CoO7P2Zn [P21/c] by r2SCAN+U -> V_zz(Zn) 7.03 ×10²¹ V/m², Zn quadrupolar asymmetry parameter η_Q 0.08, magnitude of the Zn quadrupole coupling constant 20.7 MHz, max. NQR freq. (Zn) 6.21 MHz, V_zz(Co) 8.72 ×10²¹ V/m², Co quadrupolar asymmetry parameter η_Q 0.59
Fe3MgRh4 [R-3m] by DFT (r2SCAN) -> compression modulus 190 GPa